DFT results

Compound; Symmetry; Case; Theory; Remark; Result
Cd6HgTe7 (cadmium mercury telluride); R3m; +3% axial strain along [0001] at fixed cross-section; PET-OMat-S (machine-learned potential); -; "energy difference ΔE with respect to the unstrained lattice 5.964 meV atom⁻¹; axial stress under uniaxial loading (tensile positive) 1.720 GPa"
InSc2AlO6 (indium scandium aluminum oxide); R3; +1.5% biaxial (0001) strain at constant perpendicular cell length; HSE06 hybrid DFT; doubtful: it includes the strain energy of another functional's geometry; energy difference ΔE with respect to the unstrained lattice -7.644 meV atom⁻¹
Ag2 As1 I1 Pb1; P3m1; (0001)-plane biaxial strain: -0.75%; PBE+D3; -; "energy difference ΔE with respect to the unstrained lattice 0.524 meV atom⁻¹; ⟨σ_∥⟩ (tension positive) -0.405 GPa"
Ge1 Mg1 N2; R3m; (0001)-plane biaxial strain: -0.75%; DFT (PBEsol); -; "energy difference ΔE with respect to the unstrained lattice 1.433 meV atom⁻¹; ⟨σ_∥⟩ (tension positive) -2.492 GPa"
Ti-Mo-Al compound TiMo6Al; Pm-3; +3% axial strain along [111] at fixed cross-section; PET-OMat-S (machine-learned potential); -; "energy difference ΔE with respect to the unstrained lattice 13.30 meV atom⁻¹; axial stress under uniaxial loading (tensile positive) 8.963 GPa"
TaO2F; P42/mmc; -2.4% biaxial strain in the (100) plane; DFT (PBEsol); -; "energy difference ΔE with respect to the unstrained lattice 35.09 meV atom⁻¹; ⟨σ_∥⟩ (tension positive) -16.05 GPa"
SrB6; Pm-3m; -2.4% uniaxial strain along [110]; PET-OMAD-S (machine-learned potential); -; "energy difference ΔE with respect to the unstrained lattice 4.674 meV atom⁻¹; axial stress under uniaxial loading (tensile positive) -5.835 GPa"
BaPb2Zr3O9 (barium lead zirconium oxide); Amm2; uniaxial [100] strain of +2%; PET-OMAD-S (machine-learned potential); -; "energy difference ΔE with respect to the unstrained lattice 3.859 meV atom⁻¹; axial stress under uniaxial loading (tensile positive) 4.185 GPa"